non-crystalline InGaZnO4 formed by cooling at 3 kelvin per picosecond, O atom (bonded to 3 In and 1 Ga at 1.96 to 2.26 Å), sample 6, generated by quenching, no defect introduced by r²SCAN with semicore states (remark: such values missed their lab check; a learned potential made the glass) → ¹⁷O NMR quadrupolar coupling parameter C_Q 3.52 MHz
reaction MoHCp(CO)3* + O* → MoHCp(CO)2* + CO2* on Mo(110) precovered with 11.4 O per nm², supercell area of 1.75 nm² by optB88-vdW//rev-vdW-DF2 (remark: the same calculation in rev-vdW-DF2 missed its lab check on clean surfaces' barriers; the layer has a lower arrangement that the search missed; the barrier may be far too high, as the path may not begin at the reactant's lowest pose; the layer rearranges into a higher form than its reference, and a lower one may exist; the clean surface's cell may differ in width; the clean surface's value is doubtful) → ETS(covered) − ETS(clean), both relative to the gas phase 4.18 eV
Mo(NH2)(HI)I2* → Mo(NH2)I2* + HI* on the Mo/N-terminated β-Mo2N(001) surface by optB88-vdW//rev-vdW-DF2 (remark: this method puts whole depositions too far uphill; close to its periodic image, so may depend on the cell's size; the program warned about an electronic state) → surface reaction energy ΔE, each adsorbate in its own cell -0.30 eV
hydroxylated monoclinic ZrO2(-111) surface (4.5 bridging OH/nm²), C atom (in C12H10Co2O6; bonded to O, C and 2 Co) of reacted dicobalt hexacarbonyl tert-butylacetylene (rearranged), areal coverage of 0.75 per square nanometer by r²SCAN ΔSCF on r²SCAN+rVV10 geometries (remark: its lab check passed, but had no case like this; other products may be lower) → C 1s binding energy (referenced to the vacuum level of the adsorbate-free surface, calibrated to one measured line) 291.17 eV
alpha-quartz SiO2 (space group P3_221, trigonal), Tc_Si defect, spin state with total moment 1 μB for defect charge +2 and 2 μB for defect charge +1 by HSE06 hybrid DFT (remark: such values missed their lab check) → free-to-bound emission linewidth at 0 K (electron capture in charge state +2) 0.64 eV
amorphous Ga-Zn-O with Ga:Zn = 5:1, O atom (neighbours Ga at 1.84 Å (which has 4 O), Ga at 1.87 Å (4 O), Ga at 1.97 Å (5 O); 3.14 Å from the defect) at an O vacancy (charge +2; the missing O was bonded to 3 Ga; nearest metals Ga at 1.5 Å, Ga at 2.0 Å, Ga at 2.8 Å, Ga at 3.0 Å and Ga at 3.4 Å), convolved with a 1 eV broadening function, energies calibrated on the observed peak of ZnO by r²SCAN with half a core hole (remark: such values missed their lab check; a learned potential made the glass) → onset energy of the oxygen K-edge NEXAFS spectrum at the 0.25 Mb level 533.06 eV, absorption-weighted mean photon energy ⟨E⟩ at the O K edge from 528 to 548 eV 539.34 eV, O K-edge XAS peak position (1st of 2 peaks) 538.0 eV, position of the 2nd of 2 oxygen K-edge absorption peaks 540.5 eV
CH3 adsorbed on Al-terminated θ-CuAl2(001) precovered with 3.3 dmap per nm², 1.83 nm² cell, dmap: 1-dimethylamino-2-propoxide by rev-vdW-DF2 → minimum adsorbate–surface C–Al distance 2.01 angstrom, internal C-H bond length of the adsorbate 1.10 angstrom
one adsorbed O atom on an Zr(0001) substrate by GGA-PBEsol (remark: the same calculation in r2SCAN+rVV10 missed its lab check on barriers) → ΔE_hop, easy direction 0.830 eV
Zn_3 cluster on the bare buckled-dimer Ge(100) surface in its p(2×2) cell, lowest-energy structure found, unreacted with the surface by rev-vdW-DF2 (remark: the same calculation in r2SCAN+rVV10 missed its lab check; may include a change of the surface itself) → binding energy per atom relative to isolated adatoms (positive = bound) 0.11 eV, E_(N−1) + E1 − EN (adsorbed clusters and isolated adatom) 0.28 eV, formation energy per atom relative to the bulk metal 0.14 eV, binding energy per atom relative to free atoms (positive = bound) 0.97 eV
the aqueous oxidation of the Ge-Si bond of GeH3-SiH3 (a cluster model of SiGe) by H2O2 with F⁻, 3 further explicit waters, etchant at 1 mol/L, its parts already together, multistep oxidation by B3LYP-D4/C-PCM (remark: this method missed its lab check; ωB97M-V's barriers for Ge and SiGe are far above those from measured etch rates) → increase in Gibbs energy at 25 °C across the pair of points setting the barrier in ωB97M-V 99.6 kJ/mol
amorphous In-Ga-O with In:Ga = 1:5, O atom (bonded to 2 In and 2 Ga; 3.31 Å from the defect) at an O vacancy holding one H (charge -1; as H on metal; the missing O was bonded to 1 In and 2 Ga; nearest metals Ga at 1.6 Å, In at 1.7 Å, Ga at 2.2 Å, Ga at 3.3 Å and In at 3.4 Å) by r2SCAN meta-GGA (remark: not checked against measurements; a learned potential made the glass; metals trap two of the electrons, and in HSE06 such forms are almost never as stable as charge +1; includes a lasting rearrangement of the glass; without the cell's charged background, about 0.2 eV higher per unit of positive charge; with the core hole its sign may differ) → initial-state O 1s binding energy relative to the average for oxygen in the defect-free film 0.24 eV, initial-state O 1s core-level binding energy shift relative to the same atom in the defect-free structure -0.20 eV
a-SiO2 between two Mo(110) contacts (1.8 extra O/nm²), O atom (bonded to 2 Si at 1.65 Å with an angle of 123°; 2.9 Å from the defect's centre; 3.3 Å into the amorphous SiO2 from the electrode's outer plane) at C on O's site (1.4 Å outside the electrode's outer plane) in a stack by LAK ΔSCF on r²SCAN geometries (remark: atoms' shifts narrowly missed their lab check; one small model of the interface; the stack has a lower, rebuilt form; the oxide's binding energies are probably too high) → O 1s BE (vs. EF, calibrated to one measured line) 531.66 eV
Pt (space group Fm-3m), B step (close-packed, with a triangular microfacet) on the (111) surface, unreconstructed, one layer high, from the vicinal (553) surface with terraces 10.4 Å wide by RPBE on rescaled PBEsol geometries (remark: such dipoles came out smaller than the few measured ones) → step dipole moment per repeat unit (positive when it reduces the work function) 0.163 D
bare Rh(111), ordered monolayer of the carboxylic acid C11H5F17O2 (R-COOH → RCOO* + ½ H2, R = 1H,1H,2H,2H-perfluorodecyl), 3.22 molecules per nm², 2 per cell by BEEF-vdW on rev-vdW-DF2 geometries (remark: this kind of calculation missed its lab check; such changes were mostly too negative) → coating-induced work function change 0.66 eV
amorphous mixed oxide of indium, gallium and zinc in the atomic proportions 2:3:1, O atom (neighbours Ga at 1.78 Å (which has 4 O), In at 2.05 Å (5 O), In at 2.18 Å (6 O)), quenched sample no. 5, free of defects, convolved with a 1 eV broadening function, energies calibrated on the observed peak of ZnO by LAK with a full core hole on r²SCAN geometries (remark: such values missed their lab check; a learned potential made the glass) → onset energy of the oxygen K-edge NEXAFS spectrum at the 0.25 Mb level 531.92 eV, absorption-weighted mean photon energy ⟨E⟩ at the O K edge from 528 to 548 eV 538.47 eV, O K-edge XAS peak position (1st of 3 peaks) 533.4 eV, position of the 2nd of 3 oxygen K-edge absorption peaks 537.9 eV, O K-edge absorption peak energy (3rd of 3 peaks) 540.1 eV
one cesium atom on an unsupported 1T-HfS2 monolayer with two sulfur vacancies, one on each side, at the closest possible distance, at the saddle point for penetration through the sheet by r²SCAN+rVV10 → structural deformation energy of the sheet 2.50 eV